Relaxed structures from a DFT study of Ca on Zr's site next to N on O's site in ZrO2 (P21/c); on the O site with 3 Zr at a mean 2.09 Å

They can include metastable forms, forms that only their symmetry keeps from distorting, and reference structures, such as a clean host or a free molecule. Many lattices were held, and may come from another functional. Learned potentials proposed many of the starting structures, and made any amorphous part.

A supercell with the defect (1 Ca, 1 N, 95 O and 47 Zr atoms, charge +2, net moment 1 μB), relaxed in HSE06:
144
Lattice="-4.2917 -10.4497 -5.2508 4.2917 -10.4497 5.2508 -11.1685 5.2249 5.2802" pbc="T T T"
Zr -3.379 -10.211 -3.725
O -4.961 -9.108 -2.718
O -4.508 -11.798 -2.466
O -4.477 -6.548 -2.511
O -7.752 -9.544 -1.876
O -2.603 -9.503 -1.85
O -2.61 -14.762 -1.845
Zr -6.057 -10.667 -1.524
Zr -6.11 -5.496 -1.531
Zr -3.808 -13.278 -1.078
Zr -8.983 -8.078 -1.087
Zr -3.832 -8.043 -1.101
O -2.09 -17.405 -0.796
O -7.266 -12.139 -0.777
O -2.111 -12.147 -0.759
O -12.448 -6.913 -0.753
O -7.3 -6.925 -0.753
O -2.171 -6.783 -0.762
O -5.367 -14.4 -0.112
O -0.215 -14.354 -0.115
O -10.537 -9.182 -0.088
O -5.388 -9.184 -0.127
O -0.29 -9.12 -0.128
O -5.48 -3.981 -0.082
O -0.235 -3.969 -0.138
O -10.527 -3.949 -0.104
O -0.101 -19.478 0.004
O -4.931 -11.719 0.14
O -4.954 -6.492 0.123
O -10.1 -6.509 0.152
O -3.074 -3.517 0.683
O -3.028 -13.977 0.799
O -8.176 -8.788 0.752
O -3.073 -8.702 0.774
O -13.251 -3.549 0.804
O -8.207 -3.543 0.809
Zr -1.324 -18.081 1.095
Zr -6.502 -12.84 1.114
Zr -1.362 -12.833 1.108
Zr -11.661 -7.618 1.136
Zr -6.508 -7.629 1.116
Zr -1.406 -7.531 1.09
Zr -11.629 -2.396 1.131
Zr -6.547 -2.416 1.178
Zr -1.279 -2.449 1.157
Zr 0.906 -15.487 1.448
Zr -4.256 -15.458 1.539
Zr -4.262 -10.222 1.512
Zr 0.652 -10.092 1.508
Zr 0.939 -5.012 1.528
Zr -4.235 0.224 1.539
Zr -9.405 -10.213 1.559
Zr -9.407 -5.028 1.555
Zr -4.265 -5.001 1.551
O -2.518 -0.934 1.736
O -2.553 -11.335 1.839
O -2.55 -16.591 1.852
O -7.715 -11.375 1.892
O -12.857 -6.141 1.893
O -2.568 -6.094 1.873
O -7.689 -0.93 1.9
O -7.751 -6.232 1.956
O -5.81 -14.331 2.518
O -10.965 -9.096 2.541
O -5.808 -9.096 2.509
O -0.818 -9.05 2.473
O -10.944 -3.907 2.54
O -5.82 -3.893 2.536
O -0.648 -3.877 2.506
O -5.809 1.338 2.524
O -0.582 -14.354 2.562
O -5.357 -6.551 2.747
O -0.216 -6.547 2.748
O -5.356 -17.017 2.771
O -5.362 -11.786 2.762
O -0.257 -11.77 2.769
O -10.503 -11.741 2.792
O -10.517 -6.561 2.802
O -10.476 -1.397 2.784
O -5.355 -1.343 2.777
N 2.464 -13.12 3.046
O 1.92 -14.356 3.29
O 1.499 -9.578 3.277
O -8.613 -14.772 3.428
O -3.468 -14.758 3.413
O -3.507 -9.554 3.416
O -8.568 -9.431 3.388
O -8.591 -4.309 3.403
O -3.454 -4.282 3.392
O -8.601 0.915 3.445
Zr -12.075 -10.66 3.748
Zr -6.917 -10.666 3.725
Zr -12.095 -5.44 3.741
Zr -6.923 -15.895 3.75
Zr -1.844 -10.644 3.752
Zr -6.924 -5.459 3.778
Zr -1.765 -5.438 3.755
Zr -11.929 -0.292 3.765
Zr -6.917 -0.223 3.781
O 2.209 -12.364 4.113
Zr 0.481 -8.063 4.146
Zr -4.649 -8.024 4.14
Zr -9.779 -13.264 4.172
Zr -4.686 -13.289 4.162
Zr 0.182 -13.255 4.241
Zr -9.817 -8.033 4.199
Zr -9.784 -2.887 4.184
Zr -4.67 -2.833 4.176
Zr -9.833 2.424 4.162
O -2.969 -12.168 4.5
O -8.132 -12.087 4.536
O -2.955 -6.931 4.47
O -8.126 -1.726 4.509
O -8.224 -6.752 4.792
O -6.226 -9.16 5.146
O -1.079 -9.2 5.141
O -6.233 -3.976 5.148
O -5.752 -6.531 5.337
O -0.654 -11.754 5.4
O -10.94 -11.65 5.391
O -5.771 -11.709 5.392
O -0.639 -6.497 5.393
O -10.921 -1.282 5.397
O -5.793 -1.278 5.414
O -10.958 -6.454 5.451
O -10.96 3.888 5.48
O -8.995 -8.848 5.985
O -3.886 -8.756 6.033
O 1.278 -8.773 6
O -9.037 -3.66 6.047
O -3.885 -3.537 6.034
O -9.06 1.697 6.048
Zr -7.222 -7.78 6.335
Zr -2.193 -7.613 6.379
Zr -7.334 -2.401 6.39
Zr -5.035 -10.251 6.789
Zr -5.109 -5.018 6.795
O -3.401 -6.146 7.115
O -8.563 -0.934 7.128
O -8.571 -11.346 7.199
O -6.574 -3.793 7.741
O -6.595 -9.228 7.771
O -6.291 -6.624 7.869
Ca -7.718 -5.231 9.081
